Simulation summary

Task: estimate the DFT (r2SCAN) result for a recoiling Ga atom in GaP (F-43m) (bonded to 4 P, 144-atom cell at 0 K, kicked along [0.34 0.92 -1], 49° from pointing at a bonded neighbour, on a line that passes 1.0 Å from the Ga atom 3.7 Å ahead, one trajectory after a recoil of 11.9 eV) (remark: not checked against measurements).
Answer: E_stored (relaxed defect configuration) 6.43 eV

Task: estimate the r2SCAN molecular dynamics result for the Hf knock-on in HfO2 (baddeleyite, monoclinic angle β = 99°, a < b < c, 7 O nearest neighbours, 192-atom box at 0 K, PKA kicked along [0.39 -0.19 -1], 57° off the direction to a bonded neighbour, path passing 1.2 Å from the O atom 3.5 Å in front) (remark: not checked against measurements).
Answer: excess energy of the relaxed damaged cell over the undamaged cell following a recoil of 42.8 eV 2.84 eV, excess energy of the relaxed damaged cell over the undamaged cell following a recoil of 46.9 eV 13.89 eV and excess energy of the relaxed damaged cell over the undamaged cell following a recoil of 51.4 eV 10.61 eV

Q: What does HSE06 on r2SCAN geometries give for the Al knock-on in AlAs (F-43m, No. 216) (E_PKA = 9.09 eV, single run, coordination 4 As, 144-atom box, 0 K, recoil angle ≈3° to [-1-1-1] and 68° to a PKA-to-neighbor bond vector, impact parameter b = 2.1 Å for As 4.2 Å ahead) (remark: not checked against measurements)?
A: The E_stored (relaxed defect configuration) is 5.48 eV.

Q: What does r2SCAN molecular dynamics give for the Se knock-on in WSe2 (2H, atom with 3 W neighbours, 168-atom supercell, 0 K, lattice constants from r2SCAN+rVV10, PKA direction ≈3° from [11-20], 47° from the direction to a bonded neighbour, path passing 0.2 Å from the Se atom 3.3 Å along it) (remark: not checked against measurements)?
A: The excess energy of the relaxed damaged cell over the undamaged cell following a recoil of 29.7 eV is 6.82 eV.

Task: estimate the HSE06 on r2SCAN geometries result for the As knock-on in InGaAs2 (CuAu-ordered ZB, first shell 2 Ga and 2 In, 144 atoms per supercell, 0 K, recoil direction roughly 3° from [-1-1-1], 2° off the closest bond, b = 0.1 Å from the In atom 2.6 Å downstream, single run, ER = 11.9 eV) (remark: not checked against measurements).
Answer: E_stored (relaxed defect configuration) 5.01 eV